Computed values

Q: What does PBEsol ΔSCF on r2SCAN+rVV10 geometries give for an F atom (bonded to C; one of 6 alike) of intact adsorbed hexafluoroacetylacetone (enol) on TiN(111) with a mixed O/OH termination (O:OH = 2:1) filling all sites of the next N layer (at a coverage of 1.08/nm²) (remark: its lab check passed, but had no case like this; an idealized termination; a bond of the surface opens)?
A: The binding energy E_b of the fluorine 1s level with respect to the Fermi energy after calibration to one experimental line is 687.84 eV.

Task: estimate the rev-vdW-DF2 result for Ni in place of one Co atom 4.1 Å below the Al/Co-terminated CoAl(110) surface.
Answer: signed vertical distance of Ni above the clean slab's top atoms -4.13 Å, shift of Ni from its lattice site 0.01 Å, Ni–Al nearest-neighbour distance 2.47 Å, Ni–Co nearest-neighbour distance 2.82 Å, net charge on nickel (Bader partitioning) -1.58 e and max. host atom displacement 0.03 Å

Q: What does r2SCAN meta-GGA give for wurtzite AlN co-doped with Ca (4.17% of cation sites) and Zr (4.17% of cation sites) (zero pressure, one Al44Ca2Zr2N48 SQS)?
A: The static dielectric constant perpendicular to c at fixed strain is 8.35 and the ε_∥(0) for E ∥ c at fixed strain is 10.32.

Task: estimate the r2SCAN+rVV10//rev-vdW-DF2 result for the reaction CH2C(O)CHCHC(CC)CC* + O* → CH2C(O)CHCC(CC)CC* + OH* on Ru(10-11) (remark: not checked against measurements).
Answer: reaction energy with each species adsorbed separately 0.63 eV

Task: estimate the HSE06 on r2SCAN geometries result for an O atom (bonded to 1 In and 3 Zn at 1.96 to 2.20 Å) in amorphous In-Ga-Zn-O (In:Ga:Zn = 5:1:3) (undefected host, quenched structure no. 4) (remark: such values missed their lab check; a learned potential made the glass; the sign means little, as η is near 1).
Answer: ¹⁷O QCC (C_Q) -2.32 MHz

Q: What does r2SCAN + T-matrix and Boltzmann transport give for Sb_Mg in MgO (space group Fm-3m) (q = +3, defect density 1×10²⁰ cm⁻³, without phonon-carrier scattering) (remark: this method missed its lab check on dopants that give free carriers; the defect's scattering is probably a little low)?
A: The LTC at 300 K with the defect modelled solely by changes in interatomic force constants is 43.8 W m-1 K-1.

Q: What does B2GP-PLYP-D3(BJ)//ωB97X-D3(BJ) give for dissociative electron attachment to gas-phase CH2BrI yielding Br⁻ and CH2I (remark: not checked against measurements)?
A: The 0 K thermochemical threshold energy is -0.54 eV.

Q: What does HSE06 on r2SCAN geometries give for a Zn atom (bonded to 5 O at 1.92 to 2.30 Å) in amorphous oxide of Ga and Zn in the atomic ratio 1:5 (undefected host, quenched structure no. 1) (remark: such values missed their lab check; a learned potential made the glass)?
A: The ⁶⁷Zn C_Q is -19.1 MHz.

Q: What does RPBE at r2SCAN's lattice give for the (C_Al–O_i) defect complex in alpha-Al2O3 (charge -3, C1 symmetry, local vibrational mode: the highest of 3, shared by the defect's O and C) (remark: its lab check passed, but had no case like this)?
A: The mode frequency (harmonic) is 1607 cm^-1.

Q: What does HSE06 hybrid DFT give for oxygen vacancy (V_O) close to the interface between amorphous HfO2 and amorphous Al2O3 (distance to interface 2 = 1.7 Å, in a-HfO2, nearest neighbors 1 × Al, 2 × Hf) (remark: one site in one model)?
A: The total spin magnetic moment (q = -1) is 1 μ_B, the shortest distance between neighboring atoms across the vacancy, Al-Hf, charge state -1 is 2.99 Å and the largest Hirshfeld atomic magnetic moment, on Hf, in charge state -1 is 0.48 μ_B.

Task: estimate the r2SCAN+rVV10 result for 3-hexyne adsorbed on amorphous HfO2 with 6.7 OH per nm² (coverage 0.84 per nm², intact) (remark: one small patch, and a learned potential made the glass).
Answer: surface deformation energy 0.14 eV, deformation energy of the adsorbate 0.04 eV, interaction energy between the distorted adsorbate and distorted surface -1.16 eV and dispersion component of the adsorption energy from the nonlocal correlation functional -0.58 eV

Task: estimate the rev-vdW-DF2 result for tmeda adsorbed on Al/Ni-terminated NiAl(110) (tmeda: tetramethylethylenediamine).
Answer: ΔZPVE on adsorption 0.07 eV, net Bader charge of the adsorbate -0.21 e, adsorbate-induced work function change, one adsorbate per 0.94 nm² -1.88 eV and largest harmonic frequency of the adsorbed species 3024 cm^-1